First-principles data

GGA-PBE predicts that Ga3O4 (Fd-3m, #227) (+1.6% uniaxial strain along [001], other dimensions held) has a theoretical band gap of 0.0 eV.
HSE predicts that K2NiO2 (I4/mmm, #139) has a theoretical band gap of 3.6 eV.
vdW-DF-C09 predicts that NiBrI (R3m, #160) (+4.5% biaxial strain in the (0001) plane) has a theoretical band gap of 0.5 eV.
PBE0 gives θ-Al2O3 (C2/m, #12) (+0.5% uniaxial strain along [010]) a theoretical band gap of 7.0 eV. Experimentally, unstrained Al2O3 (θ, C2/m) has a band gap of 7.4 eV.